Calculated properties

Compound	Space group	System	Theory	Remark	Result
trigonal Sr-Zn-Sn compound Sr₂Zn₆Sn₃	P31m, trigonal	-	rMS-RPBEl	-	density of states within about 0.4 eV of the Fermi energy 0.239 states/eV per atom
Zr2Cu2GeSiSb2	P-4m2	neutral Cu-on-Zr antisite, 32-atom cell	PBEsol	-	density of states within about 0.4 eV of the Fermi energy 0.302 states/eV per atom
NiAs-type AlAs	P6₃/mmc, hexagonal	-	HSEsol	-	density of states within about 0.4 eV of the Fermi energy 0.153 states/eV per atom
monoclinic InGa₄P₂Sb₃	Cm, monoclinic	S substituting for Sb (S(Sb)) (next to 2 Ga and 2 In), 1 in 9	HSE06	-	density of states within about 0.4 eV of the Fermi energy 0.136 states/eV per atom
trigonal tungsten molybdenum nitride (WMo₅N₃)	P3m1, trigonal	neutral N vacancy (V(N)) (site 3 of 3), 36-atom cell	r2SCAN	-	density of states within about 0.4 eV of the Fermi energy 0.600 states/eV per atom
tetragonal Nb-W-Mo compound NbW₄Mo₅	P4/mmm, tetragonal	neutral Nb vacancy (V(Nb)), 40-atom cell	vdW-DF2	-	density of states within about 0.4 eV of the Fermi energy 0.649 states/eV per atom
rhombohedral hafnium cobalt nickel silicide (Hf₂CoNiSi₂)	R3m, rhombohedral	-	PBEsol	-	density of states within about 0.4 eV of the Fermi energy 1.025 states/eV per atom; spin polarization near the Fermi level -9.15 %; maximum local spin moment 0.284 μB
orthorhombic Ti-Nb-Co-Al compound TiNb₂Co₈Al	Fmm2, orthorhombic	-	r2SCAN	doubtful: the average over energy may be far from the value at the Fermi level itself, and can even change the other way	density of states within about 0.4 eV of the Fermi energy 0.737 states/eV per atom